First-principles data

1. a-Ga-Zn-O (cation ratio Ga:Zn = 1:2), Zn atom (neighbours O at 1.93, 2.00 and 2.01 Å; H at 1.59 Å; nearest metal Zn at 2.74 Å; 1.59 Å from the defect) at an O vacancy holding one H (charge -1; as H on metal; the missing O was bonded to 1 Ga and 3 Zn; nearest metals Ga at 1.7 Å, Zn at 1.9 Å, Zn at 2.1 Å, Zn at 2.3 Å and Ga at 3.5 Å): HSE06 on r2SCAN geometries (remark: such values missed their lab check; a learned potential made the glass; metals trap two of the electrons, and in HSE06 such forms are almost never as stable as charge +1) ⁶⁷Zn NMR quadrupolar coupling parameter C_Q -12.4 MHz, electric field gradient asymmetry parameter 0.44
2. a C vacancy near the interface of Al2O3 on 4H-SiC(0001), 1.4 Å into the 4H-SiC from interface 1, the Si face, (0001), of 4H-SiC against Al2O3, at a site bonded to 4 Si: HSE06 (remark: one site in one model; a metastable level; this method missed its lab check) ε(0/-1) − E_VBM, 4H-SiC 3.12 eV, 0/-1 transition level below the CBM of 4H-SiC 0.01 eV, defect level (0/-1) above EV of a-Al₂O₃ 4.71 eV, energy from the 0/-1 transition level up to the amorphous Al₂O₃ CBM 0.73 eV, ε(-1/-2) − E_VBM, 4H-SiC 2.72 eV, -1/-2 transition level below the CBM of 4H-SiC 0.41 eV
3. cubic Y2O3 [Ia-3], Bi on Y's site, in its lowest form at each charge: HSE06 (remark: its two charges lie on unlike sites or axes; not checked against measurements) (0/2-) transition level above the valence band 4.65 eV, pressure coefficient of the (0/-2) transition level relative to the valence band maximum 36 meV/GPa, pressure derivative of the (0/-2) level depth below the conduction-band minimum -8 meV/GPa
4. monoclinic HfO2 [P21/c], Al on Hf's site next to interstitial Cu, charge +1, spin 1/2, about C1 symmetry, nucleus: Hf with 7 O at 2.07 to 2.22 Å and 1 Cu at 2.69 Å, 2.69 Å from the atom with the most spin: r2SCAN on HSE06 geometries (remark: hardly checked against measurements for such a metal; the isotropic part lacks core polarization) A_iso(¹⁷⁷Hf) -4.63 MHz, dipolar ¹⁷⁷Hf hyperfine coupling constant T (A∥ = a_iso + 2T) -0.24 MHz
5. amorphous indium gallium zinc oxide with an atomic ratio of In:Ga:Zn = 10:1:1, In atom (bonded to 6 O; 3.78 Å from the defect) at an O vacancy (charge 0; the missing O was bonded to 3 In; nearest metals In at 2.1 Å, In at 2.2 Å, In at 2.8 Å, In at 3.6 Å and In at 3.6 Å): r2SCAN (remark: such values missed their lab check, which had only other elements; a learned potential made the glass; it may ionize in a larger cell; includes a lasting rearrangement of the glass) indium-115 quadrupolar coupling C_Q 153 MHz, electric field gradient asymmetry parameter 0.81
6. 4H-SiC(0001), with one OH on each top Si atom, ordered monolayer of the silanetriol C6H7F9O3Si (O-H* + R-Si(OH)3 → O-Si(OH)2R* + H2O, R = 1H,1H,2H,2H-perfluorohexyl), 2.44 molecules per nm², 1 per cell: rev-vdW-DF2 (remark: this kind of calculation missed its lab check; on the hexagonally stacked one of this polytype's two terraces; the silanes aren't cross-linked) SAM thickness (uncoated surface's top atom to molecules' top atom, H atoms excluded) 7.4 Å
7. Ni₂Si (dinickel silicide) [Pnma], Clᵢ diffusion, ∥ [010] (fastest axis), P_Cl₂ = 1 bar, hypothetical dilute solid solution with no compound formed: RPBE + harmonic transition-state theory on rescaled r2SCAN geometries and vibrations (remark: not checked against measurements; the small cell strains the interstitial, raising its energy; the small cell strains the saddle, raising its energy; an unconverged hop may be higher) base-10 logarithm of the permeability in atoms per meter per second at 100 °C -68.0, base-10 logarithm of the permeability in atoms per meter per second at 400 °C -30.0, base-10 logarithm of the permeability in atoms per meter per second at 800 °C -12.2
8. orthorhombic strontium bismuth tantalate [Cmc2₁], Be incorporated on the Bi sublattice: r2SCAN nearest-neighbor Be-O distance (charge state +3) 1.54 Å, beryllium displacement from the lattice site in the +3 charge state 1.23 Å, nearest-neighbor Be-O distance (charge state -1) 1.55 Å, beryllium displacement from the lattice site in the -1 charge state 1.27 Å
9. hydroxylated anatase TiO2(001), with 4.7 terminal OH per nm², surface Ti atom (bonded to 5 O, and to O of the adsorbate; 1.6 Å below the adsorbate-free surface's top heavy atom) beside intact adsorbed O3, coverage 0.78 per nm²: PBEsol ΔSCF on r2SCAN+rVV10 geometries (remark: the real surface's full reconstruction is left out; its calibration, in a metal, may not carry over; less sure for a transition metal in a compound) binding energy Eb of the titanium 2p3/2 level with respect to the vacuum level of the surface without adsorbates (calibrated to one measured line) 463.03 eV
10. gas-phase dissociative electron attachment e⁻ + TiCl4(thf) → TiCl3(thf)⁻ + Cl, thf: tetrahydrofuran: PBE0-D3(BJ)//ωB97X-D3(BJ) (remark: not checked against measurements) thermodynamic threshold (T = 0 K) 1.77 eV
11. amorphous indium gallium zinc oxide with an atomic ratio of In:Ga:Zn = 1:2:1, O atom (bonded to 1 In, 1 Ga and 1 Zn at 1.81 to 2.06 Å), pristine, quenched model 6: r2SCAN with semicore states (remark: such values missed their lab check; a learned potential made the glass; the sign means little, as η is near 1) ¹⁷O NMR quadrupolar coupling parameter C_Q -4.91 MHz
12. sinoite (disilicon dinitride oxide), vanadium incorporated on the Si sublattice, spin state with total moment 0 μB for defect charge +1 and 1 μB for defect charge 0: DD-r2SCAN (remark: such values missed their lab check) FWHM at 0 K of the luminescence from electron capture by a centre of charge +1 0.65 eV, PL FWHM (0 K, hole capture, initial charge 0) 0.63 eV
13. α-alumina, N incorporated on the O sublattice neighboring Zn incorporated on the Al sublattice, charge 0, spin 1, about C1 symmetry, nucleus: O with 4 Al at 1.85 to 2.03 Å, 2.7 Å from the atom with the most spin: PBEsol on HSE06 geometries Fermi contact hyperfine coupling a_iso of ¹⁷O -4.45 MHz, axial component of the ¹⁷O hyperfine tensor, (A∥ − A_iso)/2 -4.45 MHz, ¹⁷O quadrupole coupling constant 2.06 MHz, Voronoi spin population of the atom 0.051 electrons
14. RuSi (ruthenium monosilicide) [Pm3̄m], stretched along [211], otherwise unconstrained: r2SCAN (remark: past the first instability in r2SCAN) volumetric strain at a tensile strain of 7.5% 3.1 %, volumetric strain at a tensile strain of 10% 4.3 %, volumetric strain at a tensile strain of 12.5% 5.4 %, volumetric strain at a tensile strain of 15% 6.5 %, volumetric strain at a tensile strain of 17.5% 7.7 %, volumetric strain at a tensile strain of 20% 8.8 %
15. Ag [Fm-3m], interstitial Cl, under 1 bar each of HCl and H2, if no compound forms: PBEsol on rescaled r2SCAN geometries (remark: not checked against measurements) log10 of the equilibrium concentration of dissolved Cl in atoms per host atom at 100 °C -49.7, log10 of the equilibrium concentration of dissolved Cl in atoms per host atom at 400 °C -29.7, log10 of the equilibrium concentration of dissolved Cl in atoms per host atom at 800 °C -20.4
16. low-density a-InGaZnO₄ model with ρ = 5.53 g·cm⁻³, O atom (neighbours Ga at 1.84 Å (which has 4 O), Zn at 1.92 Å (4 O), In at 2.07 Å (5 O)), pristine structure from quench run 8, 1 eV line broadening, absolute energy scale set by the measured peak of ZnO: r2SCAN with half a core hole (remark: not checked against measurements; a learned potential made the glass) O K-edge absorption intensity at the top of peak 1 of 2 (as a cross section) 1.45 Mb, maximum cross-section σ_max of O K-edge absorption peak 2 of 2 1.12 Mb
17. amorphous indium gallium zinc oxide with an atomic ratio of In:Ga:Zn = 1:3:2, O atom (bonded to 1 In, 1 Ga and 1 Zn; 2.91 Å from the defect) at an O vacancy with one H 3.6 Å away (charge -1; as H on metal; the missing O was bonded to 1 Ga and 3 Zn; the metals nearest to the vacant site are Zn at 1.2 Å, Ga at 1.6 Å, Zn at 2.4 Å, Ga at 3.0 Å and Ga at 3.5 Å): LAK on r2SCAN geometries (remark: such values missed their lab check; a learned potential made the glass; metals trap two of the electrons, and in HSE06 such forms are almost never as stable as charge +1) ¹⁷O NMR quadrupolar coupling parameter C_Q 6.01 MHz
18. NaCl-type AlN with 37.5% Mg and 12.5% Mo substitution on the cation sublattice, no applied stress, one SQS realization with cell contents Al₂₄Mg₁₈Mo₆N₄₈: LDA (remark: the same calculation in r2SCAN+rVV10 missed its lab check; an electronic state is unsure; a structure has almost no gap, so the k-mesh may be too coarse) energy difference from the wurtzite phase, E − E_wurtzite -89.2 meV per formula unit
19. one B atom on free-standing monolayer h-BN with a four-atom hole (one B and its three neighbours): HSE06-D3(BJ) on r2SCAN+rVV10 geometries (remark: r2SCAN+rVV10 missed the one such barrier measured; bonds of the sheet break open; only between two bound sites, not for getting free; leaving the opening costs more; changing places with one of the sheet's atoms may be far easier; partly strain, at r2SCAN+rVV10's lattice constant) ΔE‡ for passage through the sheet (from the landing site) 0.25 eV
20. the gas-phase ligand exchange Ta(N(CH3)2)5 + BH3 → TaH(N(CH3)2)4 + BH2N(CH3)2: ωB97X-D3(BJ) Ta–N interatomic distance for the bond that reacts in the first reactant 2.02 Å, Mayer bond order of the reacting Ta-N bond in the first reactant 1.10, net charge on the Ta atom in reactant 1 by Hirshfeld partitioning 0.73 e, length of the reacting B–H bond in the second reactant 1.20 Å, Mayer bond order (MBO) of the reactive B–H bond in the second reactant 0.98, boron partial charge in reactant 2 (Hirshfeld scheme) 0.18 e
21. entrance-channel complex of the gas-phase Al(OH)Cl₂ + H₂O → Al(OH)₂Cl + HCl protolysis, multiplicity: singlet: ωB97X-D3(BJ) Al–Cl separation for the bond that undergoes scission in the reaction 2.12 Å, Mayer bond order of the Al–Cl bond broken in the reaction 1.13, H–O separation for the bond that undergoes scission in the reaction 0.97 Å, Mayer bond order of the H–O bond broken in the reaction 0.94, r(Al–O) for the bond made in the reaction 1.95 Å, Mayer bond order (MBO) of the Al–O bond created during the reaction 0.56
22. the gas-phase abstraction Mo(PhEt)2 + CH3 → Mo(cyclo[C(CH2CH2)CHCHCHCHCH])(PhEt) + CH4, PhEt: ethylbenzene: PW6B95-D3(BJ)//ωB97X-D3(BJ) (remark: the same calculation in ωB97M-V missed its lab check on activation energies) Δ‡H at 298 K (doublet PES, referenced to separated reactants) 43.7 kJ/mol
23. H-saturated Si(100)-2×1 (two H per dimer, one on each Si), reaction Si-H* + SiH2(NHtBu)2 → Si-NHtBu* + SiH3(NHtBu) (ligand's swap with surface hydrogen), in-plane supercell area of 1.18 nm²: r2SCAN+rVV10 (remark: so low a frequency is only rough) TS imaginary frequency (lower bound) 80 cm⁻¹
24. Ge(111), with one Cl on each top Ge atom, etch step (*Ge)3GeCl + Cl(g) → (*Ge)2GeCl2 + *Ge• (Cl• breaking the Ge-Ge back bond), 1.25 nm² cell: RPBE//r2SCAN+rVV10 (remark: r2SCAN+rVV10 missed its lab check on barriers; a barrierless path may exist; a lower path may exist; its electronic state is in doubt; semilocal DFT tends to lower or remove radicals' barriers; the saddle may be that of another motion) ΔE‡ relative to the adsorbed state 0.56 eV
25. TiSi (titanium monosilicide) [Pnma], Iᵢ diffusion, in its stable configuration I displaces Si and occupies its site, along [100], where diffusion is fastest, HI and H₂ partial pressures of 1 bar each, dilute limit assumed, compound formation neglected: r2SCAN+rVV10 + harmonic transition-state theory on rescaled r2SCAN geometries and vibrations (remark: not checked against measurements; the lowest interstitial has a host atom off its site, which may take a high barrier to reach; in the undisturbed crystal it would dissolve less, bind to vacancies much more strongly and perhaps move faster; the small cell strains the interstitial, raising its energy; the small cell strains the saddle, raising its energy; one saddle of the network is mostly a move of host atoms, with an assumed prefactor) base-10 logarithm of the permeability in atoms per meter per second at 100 °C -122.1, base-10 logarithm of the permeability in atoms per meter per second at 400 °C -60.1, base-10 logarithm of the permeability in atoms per meter per second at 800 °C -31.3
26. amorphous indium gallium zinc oxide with an atomic ratio of In:Ga:Zn = 1:1:2, In atom (neighbours O at 2.04, 2.05, 2.07 and 2.14 Å; nearest metal Zn at 3.03 Å; 2.16 Å from the defect) at an O vacancy (charge +2; the missing O was bonded to 1 In, 1 Ga and 1 Zn; nearest metals In at 2.2 Å, Ga at 2.3 Å, Zn at 2.4 Å, Zn at 3.2 Å and Zn at 3.3 Å): r2SCAN (remark: such values missed their lab check, which had only other elements; a learned potential made the glass) indium-115 quadrupolar coupling C_Q 350 MHz, electric field gradient asymmetry parameter 0.80
27. monoclinic zirconia, N incorporated on the O sublattice neighboring Y incorporated on the Zr sublattice, charge +3, spin 1/2, on the O site with 3 Zr at a mean 2.09 Å, about C1 symmetry, nucleus: O with 1 N at 1.36 Å and 3 Zr at 2.26 to 2.41 Å, 1.36 Å from the atom with the most spin: PBEsol on HSE06 geometries Fermi contact hyperfine coupling a_iso of ¹⁷O -5.90 MHz, axial component of the ¹⁷O hyperfine tensor, (A∥ − A_iso)/2 -22.1 MHz, ¹⁷O quadrupole coupling constant -11.3 MHz, Voronoi spin population of the atom 0.125 electrons
28. gas-phase dissociative ionization e⁻ + AlCl3(NMe3) → AlCl2(NMe3) + Cl⁺ + 2 e⁻: CCSD(T)//ωB97X-D3(BJ) (remark: not checked against measurements) thermodynamic threshold (T = 0 K) 18.31 eV
29. fluorine substituting for oxygen in amorphous indium gallium oxide with In:Ga = 1:2, oxygen position formerly bound to one gallium (1.83 Å) and two indium atoms (2.06, 2.15 Å): HSE06 (relaxed in HSE06) (remark: a learned potential made the glass; not checked against measurements; one site in one model; it settled at another place or with other bonds; includes a lasting rearrangement of the glass) Fermi level, counted upwards from the conduction band minimum, at which the ion takes two electrons and parts into a neutral O vacancy and a distant ion (charge +1) 0.12 eV
30. the second transition state in the aqueous oxidation of the Ge-Ge bond of Ge(OH)2-Ge on an edge of a ten-atom cage cut from germanium and capped with H, as on a (100) face (a cluster model of germanium) by peracetic acid, 3 further explicit waters, etchant at 1 mol/L, multistep oxidation; at this point: H transfer: ωB97M-V/SMD//B3LYP-D4 Wiberg bond order between the central Ge and the leaving Ge 0.93, IAO partial charge of the central Ge 0.91 e, leaving Ge atom charge (IAO) 0.04 e
31. rock salt Zn0.67Mg0.33O with Se on 8.33% of the anion sites, stress-free, one quasi-random Zn32Mg16O44Se4 cell: HSE06 on r2SCAN+rVV10 geometries (remark: not checked against measurements) ΔEv relative to wurtzite (anion alignment) 0.59 eV, CBO with respect to the wurtzite phase (anion-aligned, positive if higher than in wurtzite) 0.35 eV
32. NiSi (nickel monosilicide) [Pnma], (100) facet, MnP-type structure, axes b < a < c, 15.3 Å slab, with a stepped cut in a cell of 6.49 × 6.49 Å at 118°, on one of the slab's two faces, for the Si atom 0.73 Å below the outermost atom: r2SCAN (remark: may depend on the slab's thickness) partial charge from Bader analysis 0.32 e, d_min(Si-Ni) 2.207 Å